DFT-PBEsol gives the (100) surface of Cu3In2AlO6 in C2/m (21.1 Å film) a CBM depth below vacuum of 5.53 eV.

DFT (LDA) gives a neutral Pt-on-Cu antisite (next to 8 Cu and 4 Pt) in PtCu4 in Immm (35-atom cell, Cu-rich) (remark: doubtful: it includes the strain energy of another functional's geometry) an E_f of 0.03 eV.